{"formula": "cubic magnesium silicide(111)", "sg": "Fm-3m, No. 225", "case": "film thickness 14.6 Å", "xc": "r²SCAN", "calculated direct band gap [eV]": 1.531, "observed": "bulk Mg2Si (Fm-3m): smallest direct gap = 2.17 eV"}
{"formula": "rhombohedral Na4AgCl5", "sg": "R-3m, No. 166", "xc": "HSE06", "calculated direct band gap [eV]": 4.558, "reciprocal of the direction-averaged inverse hole effective mass [m_e]": 1.861}
{"formula": "monoclinic Cu2HgGeS3Te(010)", "sg": "Cm, No. 8", "case": "film thickness 4.0 Å", "xc": "rev-vdW-DF2", "calculated direct band gap [eV]": 1.283}
{"formula": "orthorhombic Rb2TeSe2(110)", "sg": "Cmc2_1, No. 36", "case": "film thickness 12.7 Å", "xc": "N12-SX", "calculated direct band gap [eV]": 2.011}
{"formula": "orthorhombic Ca2CdSb2", "sg": "Pnma, No. 62", "xc": "AM05", "calculated direct band gap [eV]": 0.392}
{"formula": "TiNiGe half-Heusler(110)", "case": "film thickness 9.9 Å", "xc": "HSE06", "calculated direct band gap [eV]": 0.569}
{"formula": "Mo2RuTe4", "sg": "P-1", "case": "(100) surface, 13.8 Å film", "xc": "HSE06", "calculated direct band gap [eV]": 0.639}
{"formula": "orthorhombic Cd2HgS2Se", "sg": "Imm2, No. 44", "xc": "rev-vdW-DF2", "remark": "doubtful: the gap is so narrow that the bands may be crossed or inverted", "calculated direct band gap [eV]": 0.137}
{"formula": "monoclinic Ga2Ge2O7(010)", "sg": "C2/m, No. 12", "case": "film thickness 4.3 Å", "xc": "HSE12", "calculated direct band gap [eV]": 4.298}
{"formula": "monoclinic La4N2O3(010)", "sg": "C2/m, No. 12", "case": "film thickness 3.7 Å", "xc": "HSE06", "calculated direct band gap [eV]": 2.212}
{"formula": "rhombohedral Ba2AuP(11-20)", "sg": "R-3m, No. 166", "case": "film thickness 9.3 Å", "xc": "HSE06", "calculated direct band gap [eV]": 1.147}
{"formula": "rhombohedral InAl3As3Sb(11-20)", "sg": "R3m, No. 160", "case": "film thickness 10.4 Å", "xc": "PBEsol", "calculated direct band gap [eV]": 0.977}
{"formula": "monoclinic In2ZrSe3", "sg": "P2_1/m, No. 11", "xc": "HSE06", "calculated direct band gap [eV]": 0.298}
{"formula": "orthorhombic TlTaSe3(010)", "sg": "Pnma, No. 62", "case": "film thickness 5.4 Å", "xc": "HSE06", "calculated direct band gap [eV]": 1.761}
{"formula": "orthorhombic strontium arsenide", "sg": "Immm, No. 71", "xc": "HSE06", "calculated direct band gap [eV]": 0.816}
{"formula": "rhombohedral LaAuO(11-20)", "sg": "R-3m, No. 166", "case": "film thickness 4.1 Å", "xc": "SCAN+rVV10", "calculated direct band gap [eV]": 1.666}